{"compound": "Si: the Si(001) surface with 3 P and 3 H added, and 2 Si removed, structure c43625", "method": "PBEsol", "E − E_initial [eV]": 0.09}